Ca7MgSeSTe6 (Pm, No. 6) by DFT (PBEsol) (remark: doubtful: the cell and its end members may not have kept one structure) -> energy relative to the composition-weighted average of Mg8SeSTe6 and Ca8SeSTe6 in their Pm forms -1.773 meV per atom